| Crystal | System | Method | Remark | Surface stress σs parallel to the 5.09 Å side of the cell (+ tensile, − compressive) [N/m] | Surface stress σs perpendicular to the 5.09 Å cell vector (negative if compressive) [N/m] | Absolute in-plane shear surface stress parallel to the 5.09 Å cell edge [N/m] |
|---|---|---|---|---|---|---|
| unsupported (010) thin film of polar orthorhombic HfO2 (space group Pmn21) with a thickness of 5 metal-atom layers | indexed on a 3.4 × 5.1 × 3.8 Å cell, bare | r2SCAN+rVV10 | not checked against measurements | 1.98 | 1.31 | 3.15 |